Simulation summary

Q: What does PBEsol on r2SCAN geometries give for dissolved Al in IrO2 [P42/mnm] (rich limits set by the pure elements or spontaneous vacancies, ignoring other compounds) (remark: the same calculation in r2SCAN missed its lab check)?
A: The Ir-rich equilibrium activation enthalpy of diffusion via V_Ir, with its most stable site as the zero of energy is 7.68 eV and the activation energy for Ir-vacancy-mediated diffusion at equilibrium under O-rich conditions, referenced to the most stable site is 5.03 eV.